DFT results

crystal, system, theory, remark, result
"a-InGaZnO4 (low density, 5.53 g/cc)", "O atom (bonded to 1 In and 2 Ga; 2.93 Å from the defect) at an O vacancy holding two H (charge 0; as two H on metals; the missing O was bonded to 2 In and 1 Zn; nearest metals In at 2.0 Å, Zn at 2.1 Å, In at 2.1 Å, Zn at 3.6 Å and Zn at 3.6 Å)", LAK on r2SCAN geometries, such values missed their lab check; a learned potential made the glass, C_Q (e²qQ/h) of ¹⁷O 5.16 MHz
amorphous oxide with a metal composition of In:Ga:Zn = 4:1:1, "O atom (bonded to 2 In, 1 Ga and 1 Zn at 2.05 to 2.17 Å), defect-free, quenched sample 1", LAK on r2SCAN geometries, such values missed their lab check; a learned potential made the glass, C_Q (e²qQ/h) of ¹⁷O -1.94 MHz
amorphous oxide with a metal composition of In:Ga:Zn = 5:1:3, "O atom (bonded to 2 In and 2 Zn; 3.59 Å from the defect) at interstitial H (charge +1; as a hydroxyl; nearest metals Zn at 2.3 Å, Zn at 2.6 Å, In at 2.6 Å, In at 2.6 Å and Ga at 2.8 Å)", HSE06 on r2SCAN geometries, such values missed their lab check; a learned potential made the glass, C_Q (e²qQ/h) of ¹⁷O -2.32 MHz
amorphous indium-zinc oxide (1:3 In:Zn), "O atom (bonded to 1 In and 3 Zn; 3.89 Å from the defect) at an O vacancy holding one H (charge +1; as H on metal; the missing O was bonded to 1 In and 3 Zn; nearest metals Zn at 1.7 Å, In at 2.1 Å, Zn at 2.2 Å, Zn at 2.5 Å and Zn at 3.1 Å)", DFT (r2SCAN), such values missed their lab check; a learned potential made the glass, C_Q (e²qQ/h) of ¹⁷O 2.59 MHz; EFG tensor asymmetry 0.28
amorphous oxide with a metal composition of In:Ga:Zn = 2:1:2, "O atom (bonded to 2 In and 1 Zn; 3.57 Å from the defect) at an O vacancy holding one H (charge +1; as H on metal; the missing O was bonded to 3 In and 1 Zn; nearest metals Zn at 1.8 Å, In at 2.2 Å, In at 2.4 Å, In at 2.6 Å and In at 3.2 Å)", LAK on r2SCAN geometries, such values missed their lab check; a learned potential made the glass, C_Q (e²qQ/h) of ¹⁷O 5.03 MHz
Ga2O3 in the amorphous state, "O atom (bonded to 3 Ga at 1.91 to 1.95 Å), defect-free, quenched sample 2", r2SCAN with semicore states, such values missed their lab check; a learned potential made the glass, C_Q (e²qQ/h) of ¹⁷O 4.85 MHz
amorphous oxide with a metal composition of In:Ga:Zn = 4:2:3, "O atom (bonded to 2 In, 1 Ga and 1 Zn at 1.86 to 2.41 Å), defect-free, quenched sample 6", DFT (r2SCAN), such values missed their lab check; a learned potential made the glass, C_Q (e²qQ/h) of ¹⁷O 1.63 MHz; EFG tensor asymmetry 0.39
amorphous oxide with a metal composition of In:Ga:Zn = 1:3:6, "O atom (bonded to 2 Ga and 1 Zn; 3.11 Å from the defect) at an O vacancy holding one H (charge -1; as H on metal; the missing O was bonded to 2 Ga and 1 Zn; nearest metals Ga at 1.8 Å, Zn at 2.0 Å, Ga at 2.4 Å, Zn at 2.5 Å and Zn at 3.1 Å)", DFT (r2SCAN), "such values missed their lab check; a learned potential made the glass; it may ionize in a larger cell; metals trap two of the electrons, and in HSE06 such forms are almost never as stable as charge +1", C_Q (e²qQ/h) of ¹⁷O 5.11 MHz; EFG tensor asymmetry 0.36
amorphous gallium-zinc oxide (1:5 Ga:Zn), "O atom (bonded to 1 Ga and 3 Zn; 3.52 Å from the defect) at interstitial H (charge +1; as a hydroxyl; nearest metals Zn at 2.6 Å, Zn at 2.7 Å, Zn at 2.8 Å, Zn at 3.0 Å and Zn at 3.0 Å)", DFT (r2SCAN), such values missed their lab check; a learned potential made the glass; includes a lasting rearrangement of the glass, C_Q (e²qQ/h) of ¹⁷O 2.01 MHz; EFG tensor asymmetry 0.62
amorphous indium-gallium oxide (3:1 In:Ga), "O atom (bonded to 1 In and 2 Ga at 1.92 to 2.11 Å), defect-free, quenched sample 1", LAK on r2SCAN geometries, such values missed their lab check; a learned potential made the glass, C_Q (e²qQ/h) of ¹⁷O 3.78 MHz
amorphous oxide with a metal composition of In:Ga:Zn = 2:1:1, "O atom (bonded to 3 In and 1 Zn; 2.63 Å from the defect) at interstitial H (charge -1; as a hydroxyl; nearest metals Zn at 2.3 Å, In at 2.6 Å, In at 2.7 Å, In at 3.0 Å and In at 3.0 Å)", DFT (r2SCAN), "such values missed their lab check; a learned potential made the glass; it may ionize in a larger cell; metals trap two of the electrons, and in HSE06 such forms are almost never as stable as charge +1", C_Q (e²qQ/h) of ¹⁷O -2.03 MHz; EFG tensor asymmetry 0.38
amorphous indium-zinc oxide (1:1 In:Zn), "O atom (bonded to 4 In; 3.19 Å from the defect) at interstitial H (charge -1; as a hydroxyl; nearest metals In at 2.6 Å, Zn at 2.6 Å, In at 2.6 Å, Zn at 2.7 Å and In at 2.9 Å)", HSE06 on r2SCAN geometries, "such values missed their lab check; a learned potential made the glass; it may ionize in a larger cell; metals trap two of the electrons, and in HSE06 such forms are almost never as stable as charge +1", C_Q (e²qQ/h) of ¹⁷O -2.81 MHz
amorphous oxide with a metal composition of In:Ga:Zn = 1:1:4, "O atom (bonded to 1 In and 3 Zn; 2.95 Å from the defect) at an O vacancy (charge 0; the missing O was bonded to 4 Zn; nearest metals Zn at 1.7 Å, Zn at 1.9 Å, Zn at 1.9 Å, Zn at 3.0 Å and In at 3.4 Å)", LAK on r2SCAN geometries, such values missed their lab check; a learned potential made the glass, C_Q (e²qQ/h) of ¹⁷O 1.56 MHz
amorphous indium-gallium oxide (1:5 In:Ga), "O atom (bonded to 2 In and 1 Ga; 2.66 Å from the defect) at interstitial H (charge -1; as a hydroxyl; nearest metals Ga at 2.5 Å, In at 2.5 Å, Ga at 2.5 Å, Ga at 2.8 Å and In at 2.9 Å)", HSE06 on r2SCAN geometries, "such values missed their lab check; a learned potential made the glass; metals trap two of the electrons, and in HSE06 such forms are almost never as stable as charge +1", C_Q (e²qQ/h) of ¹⁷O 6.35 MHz
amorphous oxide with a metal composition of In:Ga:Zn = 3:2:1, "O atom (bonded to 1 In, 1 Ga and 1 Zn at 1.81 to 2.13 Å), defect-free, quenched sample 2", DFT (r2SCAN), such values missed their lab check; a learned potential made the glass, C_Q (e²qQ/h) of ¹⁷O -5.20 MHz; EFG tensor asymmetry 0.81
amorphous indium-gallium oxide (1:1 In:Ga), "O atom (bonded to 4 In; 3.39 Å from the defect) at an O vacancy (charge +2; the missing O was bonded to 2 In and 1 Ga; nearest metals In at 2.1 Å, Ga at 2.5 Å, In at 2.6 Å, In at 3.2 Å and In at 3.3 Å)", HSE06 on r2SCAN geometries, such values missed their lab check; a learned potential made the glass; includes a lasting rearrangement of the glass, C_Q (e²qQ/h) of ¹⁷O 2.33 MHz
amorphous Ga-Zn oxide (Ga:Zn = 2:1), "O atom (bonded to 3 Ga; 3.00 Å from the defect) at interstitial H (charge +1; as a hydroxyl; nearest metals Ga at 2.4 Å, Zn at 2.5 Å, Ga at 2.7 Å, Ga at 2.8 Å and Zn at 2.8 Å)", DFT (r2SCAN), such values missed their lab check; a learned potential made the glass, C_Q (e²qQ/h) of ¹⁷O 5.66 MHz; EFG tensor asymmetry 0.05
amorphous In-Ga-Zn oxide (In:Ga:Zn = 5:1:6), "O atom (bonded to 4 In; 3.31 Å from the defect) at an O vacancy holding two H (charge 0; as two H on metals; the missing O was bonded to 1 In and 3 Zn; nearest metals Zn at 1.9 Å, Zn at 1.9 Å, In at 2.1 Å, Zn at 2.2 Å and In at 3.6 Å)", LAK on r2SCAN geometries, such values missed their lab check; a learned potential made the glass, C_Q (e²qQ/h) of ¹⁷O 2.08 MHz
amorphous oxide with a metal composition of In:Ga:Zn = 3:1:1, "O atom (bonded to 1 In and 2 Zn; 3.42 Å from the defect) at interstitial H (charge -1; as H on metal; nearest metals Zn at 1.7 Å, In at 1.9 Å, Zn at 2.5 Å, Ga at 3.0 Å and In at 3.1 Å)", DFT (r2SCAN), such values missed their lab check; a learned potential made the glass; usually not the lowest form at this charge, C_Q (e²qQ/h) of ¹⁷O 3.04 MHz; EFG tensor asymmetry 0.12
amorphous oxide with a metal composition of In:Ga:Zn = 1:1:2, "O atom (bonded to 2 In and 2 Zn at 1.95 to 2.21 Å), defect-free, quenched sample 6", DFT (r2SCAN), such values missed their lab check; a learned potential made the glass, C_Q (e²qQ/h) of ¹⁷O 2.33 MHz; EFG tensor asymmetry 0.28
amorphous oxide with a metal composition of In:Ga:Zn = 2:2:1, "O atom (bonded to 1 In, 1 Ga and 1 Zn; 1.85 Å from the defect) at interstitial H (charge +1; as a hydroxyl; nearest metals Zn at 2.5 Å, Zn at 2.7 Å, Ga at 2.8 Å, In at 2.8 Å and In at 2.9 Å)", LAK on r2SCAN geometries, such values missed their lab check; a learned potential made the glass, C_Q (e²qQ/h) of ¹⁷O 3.29 MHz
amorphous gallium-zinc oxide (1:2 Ga:Zn), "O atom (bonded to 4 Zn at 1.95 to 1.99 Å), defect-free, quenched sample 2", HSE06 on r2SCAN geometries, such values missed their lab check; a learned potential made the glass, C_Q (e²qQ/h) of ¹⁷O 1.70 MHz
amorphous indium-gallium oxide (2:1 In:Ga), "O atom (bonded to 4 In; 3.41 Å from the defect) at an O vacancy (charge 0; the missing O was bonded to 2 In and 1 Ga; nearest metals In at 1.5 Å, In at 1.8 Å, Ga at 1.9 Å, Ga at 3.5 Å and In at 3.6 Å)", LAK on r2SCAN geometries, such values missed their lab check; a learned potential made the glass, C_Q (e²qQ/h) of ¹⁷O 2.09 MHz
amorphous In2O3, "O atom (bonded to 3 In; 2.86 Å from the defect) at interstitial H (charge -1; as a hydroxyl; nearest metals In at 2.6 Å, In at 2.6 Å, In at 2.8 Å, In at 2.9 Å and In at 3.0 Å)", HSE06 on r2SCAN geometries, "such values missed their lab check; a learned potential made the glass; it may ionize in a larger cell; metals trap two of the electrons, and in HSE06 such forms are almost never as stable as charge +1; includes a lasting rearrangement of the glass", C_Q (e²qQ/h) of ¹⁷O 6.17 MHz